Within transition-state theory on CCSD(T)//PBE0-D3(BJ), the gas-phase reaction TeH(OMe) → Te + MeOH (remark: not checked against measurements; the products need a change of spin) is found to have a log10 of the high-pressure rate constant in s⁻¹ (200 °C) of -4.5, a log10 of the high-pressure rate constant in s⁻¹ (300 °C) of -1.4 and a log10 of the high-pressure rate constant in s⁻¹ (400 °C) of 0.7.

Within transition-state theory on ωB97M(2)//PBE0-D3(BJ), the gas-phase reaction SnH3(NEtMe) → SnH2 + HNEtMe (remark: not checked against measurements) is found to have a log10 of the high-pressure rate constant in s⁻¹ (200 °C) of -7.6, a log10 of the high-pressure rate constant in s⁻¹ (300 °C) of -3.9 and a log10 of the high-pressure rate constant in s⁻¹ (400 °C) of -1.4.

the gas-phase reaction Pb(NEtMe)2 → PbH(NEtMe) + MeN=CHMe was studied in transition-state theory on ωB97M(2)//PBE0-D3(BJ) (remark: not checked against measurements), where its log10 of the high-pressure rate constant in s⁻¹ (200 °C) equals 0.1, its log10 of the high-pressure rate constant in s⁻¹ (300 °C) equals 2.5 and its log10 of the high-pressure rate constant in s⁻¹ (400 °C) equals 4.2.

Within transition-state theory on r²SCAN-D4//PBE0-D3(BJ), the gas-phase reaction P(OiPr)3 → P(OH)(OiPr)2 + propene (remark: not checked against measurements) is found to have a log10 of the high-pressure rate constant in s⁻¹ (200 °C) of -9.9, a log10 of the high-pressure rate constant in s⁻¹ (300 °C) of -5.8 and a log10 of the high-pressure rate constant in s⁻¹ (400 °C) of -2.8.

the gas-phase reaction GeMe3(NEtMe) → GeHMe3 + MeN=CHMe was studied in transition-state theory on r²SCAN-D4//PBE0-D3(BJ) (remark: not checked against measurements), where its log10 of the high-pressure rate constant in s⁻¹ (200 °C) equals -19.2, its log10 of the high-pressure rate constant in s⁻¹ (300 °C) equals -13.5 and its log10 of the high-pressure rate constant in s⁻¹ (400 °C) equals -9.4.

the gas-phase reaction SiF3(NEtMe) → SiHF3 + MeN=CHMe was studied in transition-state theory on r²SCAN-D4//PBE0-D3(BJ) (remark: not checked against measurements), where its log10 of the high-pressure rate constant in s⁻¹ (200 °C) equals -17.5, its log10 of the high-pressure rate constant in s⁻¹ (300 °C) equals -12.2 and its log10 of the high-pressure rate constant in s⁻¹ (400 °C) equals -8.4.

the gas-phase reaction ZnMe(NiPr2) → ZnHMe + iPrN=CMe2 was studied in transition-state theory on ωB97M-V//PBE0-D3(BJ) (remark: not checked against measurements), where its log10 of the high-pressure rate constant in s⁻¹ (200 °C) equals -5.5, its log10 of the high-pressure rate constant in s⁻¹ (300 °C) equals -2.2 and its log10 of the high-pressure rate constant in s⁻¹ (400 °C) equals 0.1.

the gas-phase reaction Mg(vinyl)2 → MgH(vinyl) + C2H2 was studied in transition-state theory on ωB97M-V//PBE0-D3(BJ) (remark: not checked against measurements), where its log10 of the high-pressure rate constant in s⁻¹ (200 °C) equals -8.5, its log10 of the high-pressure rate constant in s⁻¹ (300 °C) equals -4.7 and its log10 of the high-pressure rate constant in s⁻¹ (400 °C) equals -2.1.

the gas-phase reaction BiH3 → BiH + H2 was studied in transition-state theory on PBE0-D3(BJ) (remark: not checked against measurements; the products need a change of spin), where its log10 of the high-pressure rate constant in s⁻¹ (200 °C) equals 1.9, its log10 of the high-pressure rate constant in s⁻¹ (300 °C) equals 4.0 and its log10 of the high-pressure rate constant in s⁻¹ (400 °C) equals 5.4.

the gas-phase reaction Mo(NtBu)2H(StBu) → Mo(NtBu)2 + tBuSH was studied in transition-state theory on r²SCAN-D4//PBE0-D3(BJ) (remark: not checked against measurements; the saddle lies below the separated products; a ground state's spin is unsure; the program warned about an electronic state; the products need a change of spin), where its log10 of the high-pressure rate constant in s⁻¹ (200 °C) equals -12.9, its log10 of the high-pressure rate constant in s⁻¹ (300 °C) equals -7.0 and its log10 of the high-pressure rate constant in s⁻¹ (400 °C) equals -2.9.

the gas-phase reaction Sn(NEt2)4 → SnH(NEt2)3 + EtN=CHMe was studied in transition-state theory on PBE0-D3(BJ) (remark: not checked against measurements), where its log10 of the high-pressure rate constant in s⁻¹ (200 °C) equals -9.7, its log10 of the high-pressure rate constant in s⁻¹ (300 °C) equals -5.7 and its log10 of the high-pressure rate constant in s⁻¹ (400 °C) equals -2.9.

Within transition-state theory on PBE0-D3(BJ), the gas-phase reaction GeMe3(nBu) → GeHMe3 + C4H8 (C4H8: 1-butene) (remark: not checked against measurements) is found to have a log10 of the high-pressure rate constant in s⁻¹ (200 °C) of -27.3, a log10 of the high-pressure rate constant in s⁻¹ (300 °C) of -20.1 and a log10 of the high-pressure rate constant in s⁻¹ (400 °C) of -15.1.

Within transition-state theory on PBE0-D3(BJ), the gas-phase reaction BH2(NHMe) → BH3 + HN=CH2 (remark: not checked against measurements; the saddle lies below the separated products) is found to have a log10 of the high-pressure rate constant in s⁻¹ (200 °C) of -13.6, a log10 of the high-pressure rate constant in s⁻¹ (300 °C) of -8.3 and a log10 of the high-pressure rate constant in s⁻¹ (400 °C) of -5.1.

the gas-phase reaction SiH3(vinyl) → SiH2 + C2H4 was studied in transition-state theory on ωB97M-V//PBE0-D3(BJ) (remark: not checked against measurements), where its log10 of the high-pressure rate constant in s⁻¹ (200 °C) equals -17.7, its log10 of the high-pressure rate constant in s⁻¹ (300 °C) equals -12.2 and its log10 of the high-pressure rate constant in s⁻¹ (400 °C) equals -8.4.

the gas-phase reaction Ta(NEtMe)5 → Ta(NHMe)(NEtMe)4 + C2H4 was studied in transition-state theory on PBE0-D3(BJ) (remark: not checked against measurements), where its log10 of the high-pressure rate constant in s⁻¹ (200 °C) equals -15.8, its log10 of the high-pressure rate constant in s⁻¹ (300 °C) equals -10.7 and its log10 of the high-pressure rate constant in s⁻¹ (400 °C) equals -7.1.

the gas-phase reaction Ta(NtBu)(NEt2)3 → Ta(NtBu)H(NEt2)2 + EtN=CHMe was studied in transition-state theory on ωB97M(2)//PBE0-D3(BJ) (remark: not checked against measurements), where its log10 of the high-pressure rate constant in s⁻¹ (200 °C) equals -6.4, its log10 of the high-pressure rate constant in s⁻¹ (300 °C) equals -3.0 and its log10 of the high-pressure rate constant in s⁻¹ (400 °C) equals -0.6.

Within transition-state theory on PBE0-D3(BJ), the gas-phase reaction SeH(nPr) → SeH2 + propene (remark: not checked against measurements) is found to have a log10 of the high-pressure rate constant in s⁻¹ (200 °C) of -14.8, a log10 of the high-pressure rate constant in s⁻¹ (300 °C) of -9.7 and a log10 of the high-pressure rate constant in s⁻¹ (400 °C) of -6.2.

the gas-phase reaction BMe2(NHMe) → BHMe2 + HN=CH2 was studied in transition-state theory on ωB97M-V//PBE0-D3(BJ) (remark: not checked against measurements), where its log10 of the high-pressure rate constant in s⁻¹ (200 °C) equals -15.7, its log10 of the high-pressure rate constant in s⁻¹ (300 °C) equals -10.7 and its log10 of the high-pressure rate constant in s⁻¹ (400 °C) equals -7.1.

Within transition-state theory on r²SCAN-D4//PBE0-D3(BJ), the gas-phase reaction Y(vinyl)3 → YH(vinyl)2 + C2H2 (remark: not checked against measurements; the saddle lies below the separated products) is found to have a log10 of the high-pressure rate constant in s⁻¹ (200 °C) of -5.6, a log10 of the high-pressure rate constant in s⁻¹ (300 °C) of -1.6 and a log10 of the high-pressure rate constant in s⁻¹ (400 °C) of 1.3.

Within transition-state theory on PBE0-D3(BJ), the gas-phase reaction As(OEt)3 → AsH(OEt)2 + MeCHO (remark: not checked against measurements) is found to have a log10 of the high-pressure rate constant in s⁻¹ (200 °C) of -9.3, a log10 of the high-pressure rate constant in s⁻¹ (300 °C) of -5.4 and a log10 of the high-pressure rate constant in s⁻¹ (400 °C) of -2.7.

the gas-phase reaction Ga(tBu)3 → GaH(tBu)2 + Me2C=CH2 was studied in transition-state theory on r²SCAN-D4//PBE0-D3(BJ) (remark: not checked against measurements), where its log10 of the high-pressure rate constant in s⁻¹ (200 °C) equals -0.7, its log10 of the high-pressure rate constant in s⁻¹ (300 °C) equals 1.8 and its log10 of the high-pressure rate constant in s⁻¹ (400 °C) equals 3.6.

the gas-phase reaction Nb(NMe2)5 → NbH(NMe2)4 + MeN=CH2 was studied in transition-state theory on PBE0-D3(BJ) (remark: not checked against measurements; the saddle lies below the separated products), where its log10 of the high-pressure rate constant in s⁻¹ (200 °C) equals -4.2, its log10 of the high-pressure rate constant in s⁻¹ (300 °C) equals -1.1 and its log10 of the high-pressure rate constant in s⁻¹ (400 °C) equals 1.0.

the gas-phase reaction InEt3 → InHEt2 + C2H4 was studied in transition-state theory on ωB97M-V//PBE0-D3(BJ) (remark: not checked against measurements), where its log10 of the high-pressure rate constant in s⁻¹ (200 °C) equals -3.8, its log10 of the high-pressure rate constant in s⁻¹ (300 °C) equals -0.9 and its log10 of the high-pressure rate constant in s⁻¹ (400 °C) equals 1.1.

Within transition-state theory on ωB97M(2)//PBE0-D3(BJ), the gas-phase reaction Ti(NHEt)(NMe2)3 → Ti(NH2)(NMe2)3 + C2H4 (remark: not checked against measurements) is found to have a log10 of the high-pressure rate constant in s⁻¹ (200 °C) of -17.3, a log10 of the high-pressure rate constant in s⁻¹ (300 °C) of -12.0 and a log10 of the high-pressure rate constant in s⁻¹ (400 °C) of -8.2.